Calculations on a Va_S⁰ center (site 2 of 6) in MgHgZn₄S₆ in P3m1 (36-atom supercell, referenced to the pure elements) with r2SCAN yield a ΔEf of 4.07 eV.
Calculations on a Va_W⁰ center (next to 4 S and 2 Se) in NbW₄S₈Se₂ in Cm (30-atom supercell, referenced to the pure elements) with HSE06 (remark: doubtful: it includes the strain energy of another functional's geometry) yield a ΔEf of 6.26 eV.
Calculations on a Va_W⁰ center in VW in Pm-3m (tungsten-rich, 32 atoms/cell) with PET-OMAD-S (machine-learned potential) yield a ΔEf of 3.53 eV.
Calculations on a Va_Hf⁰ center in Hf₂AlN in R-3m (28-atom supercell, referenced to the pure elements) with HSE06 (remark: doubtful: it includes the strain energy of another functional's geometry) yield a ΔEf of 2.48 eV.
With r2SCAN, we obtain for an Yᵢ⁰ center in Y₃O in P6₃22 (yttrium-rich, 24 atoms/cell) a ΔEf of 2.46 eV.
Calculations on a Va_Ba⁰ center in BaAu₂GaSi in P4/nmm (30-atom supercell, referenced to the pure elements) with vdW-DF-cx (remark: doubtful: it includes the strain energy of another functional's geometry) yield a ΔEf of 4.35 eV.
Calculations on a Ti_Al⁰ center (next to 6 Al, 3 Nb and 3 Ti) in Ti₅NbAl₂C₄ in P3m1 (48-atom supercell, referenced to the pure elements) with r2SCAN+D3(BJ) yield a ΔEf of 1.09 eV.
With MACE-MPA-0 (machine-learned potential), we obtain for a S_Sn⁰ center (site 2 of 4) in ordered SnS₀.₇₅Se₀.₅Te₀.₇₅ in P3m1 (36-atom supercell, referenced to the pure elements) (remark: doubtful: it includes the strain energy of another functional's geometry) a ΔEf of 1.81 eV.
With HSE06, we obtain for a Va_Sb⁰ center (5-fold site) in BaAg₃Sb₂ in P-1 (24-atom supercell, referenced to the pure elements) (remark: doubtful: it includes the strain energy of another functional's geometry) a ΔEf of 1.21 eV.
Calculations on a neutral Ga vacancy (site 1 of 2) in Ga4Al3Sb7 in R3 (28-atom cell, from the pure elements) with r2SCAN yield a ΔEf of 2.84 eV.
Calculations on a Va_Pt⁰ center (next to 3 Ag and 9 Pt) in Pt₃Ag in P-6m2 (platinum-rich, 36 atoms/cell) with PET-MAD-S 1.6 (machine-learned potential) yield a ΔEf of 1.50 eV.
With r2SCAN, we obtain for a neutral Ca vacancy (5-fold site) in Ca5TaN4F2 in Amm2 (36-atom cell, from the pure elements) (remark: doubtful: a missing or small moment may come from starting with too little spin, or none) a ΔEf of -0.70 eV.
With r2SCAN+SOC, we obtain for a Ti_Pt⁰ center in TiPtCuAl in F-43m (32-atom supercell, referenced to the pure elements) (remark: doubtful: it includes the strain energy of another functional's geometry) a ΔEf of 3.24 eV.
With HSE06, we obtain for a Va_In⁰ center (site 6 of 6) in In₆P₂As₃Sb in P1 (24-atom supercell, referenced to the pure elements) (remark: doubtful: it includes the strain energy of another functional's geometry) a ΔEf of 4.19 eV.
With r2SCAN+SOC, we obtain for a Va_Pd⁰ center (site 4 of 6) in Pd₉GaSn₂ in I4mm (24-atom supercell, referenced to the pure elements) (remark: doubtful: it includes the strain energy of another functional's geometry) a ΔEf of 0.94 eV.
Calculations on a neutral Y vacancy (next to 2 As, 1 Ga and 3 Se) in Y6GaAs2Se3 in C2/m (36-atom cell, from the pure elements) with HSE06 (remark: doubtful: it includes the strain energy of another functional's geometry) yield a ΔEf of 3.35 eV.
Calculations on a Cr_Zn⁰ center in Zn₂CrAl₃O₈ in R-3m (28-atom supercell, referenced to the pure elements) with rSCAN (remark: doubtful: it includes the strain energy of another functional's geometry) yield a ΔEf of 1.14 eV.
With PBEsol, we obtain for a neutral La vacancy in La2AgCu4Ge3 in P-4m2 (30-atom cell, from the pure elements) (remark: doubtful) a ΔEf of 4.44 eV.
With optB88-vdW, we obtain for a Va_Pt⁰ center (site 3 of 4) in MoPt₉In₂ in P4/mmm (24-atom supercell, referenced to the pure elements) (remark: doubtful: it includes the strain energy of another functional's geometry) a ΔEf of 0.88 eV.
With r2SCAN, we obtain for a neutral O vacancy (2-fold site) in CsVS2O8 in P-3 (36-atom cell, from the pure elements) (remark: doubtful: it includes the strain energy of another functional's geometry) a ΔEf of 3.16 eV.
With r2SCAN, we obtain for a Va_Mn⁰ center in MnFeSi₂ in P2₁ (32-atom supercell, referenced to the pure elements) a ΔEf of 1.23 eV.
Calculations on a Va_La⁰ center (site 2 of 2) in La₃TiAl₂O₉ in Cmmm (30-atom supercell, referenced to the pure elements) with HSE06 (remark: doubtful: it includes the strain energy of another functional's geometry) yield a ΔEf of 6.09 eV.
Calculations on a Va_Au⁰ center (next to 1 Au and 2 Ga) in Sr₂Au₃Ga in Pmm2 (24-atom supercell, referenced to the pure elements) with PBEsol yield a ΔEf of 1.43 eV.
With PBEsol, we obtain for a Va_Te⁰ center (next to 2 Bi, 3 Na and 1 Sb) in Na₂BiSbTe₄ in P2/m (32-atom supercell, referenced to the pure elements) a ΔEf of 1.77 eV.
Calculations on a Sn_Pd⁰ center (next to 10 Pd and 2 Sn) in Pd₅Sn in R32 (tin-rich, 24 atoms/cell) with r2SCAN+rVV10 yield a ΔEf of -1.24 eV.
With SevenNet-l3i5 (machine-learned potential), we obtain for a Va_Ac⁰ center (next to 1 N and 3 O) in Ac₂NOCl in P3m1 (30-atom supercell, referenced to the pure elements) a ΔEf of 7.26 eV.
With PBEsol, we obtain for a Va_As⁰ center (site 2 of 4) in HfZr₂Pd₄As₄ in P1 (33-atom supercell, referenced to the pure elements) a ΔEf of 3.37 eV.
With HSE06, we obtain for a Ga_Sb⁰ center (site 2 of 2) in Ga₃Al₃As₄Sb₂ in Pmm2 (24-atom supercell, referenced to the pure elements) (remark: doubtful: it includes the strain energy of another functional's geometry) a ΔEf of 1.86 eV.
With r2SCAN+rVV10, we obtain for a Va_W⁰ center (next to 6 Te) in ordered WVS₂.₅Te₁.₅ in P3m1 (36-atom supercell, referenced to the pure elements) (remark: doubtful: it includes the strain energy of another functional's geometry) a ΔEf of 2.45 eV.
Calculations on a Va_Hf⁰ center in 1T-hafnium ditelluride in P-3m1 (hafnium-rich, 27 atoms/cell) with r2SCAN+D3(BJ) yield a ΔEf of 4.88 eV.
With MS-PBEl, we obtain for a Pdᵢ⁰ center in La₂Pd₃NiGa₂ in P3m1 (32-atom supercell, referenced to the pure elements) (remark: doubtful: it includes the strain energy of another functional's geometry) a ΔEf of -0.39 eV.
With r2SCAN, we obtain for a Va_Cu⁰ center (site 5 of 6) in ordered Mg₀.₇₅Zn₀.₂₅Cu₂ in Cm (36-atom supercell, referenced to the pure elements) a ΔEf of 1.08 eV.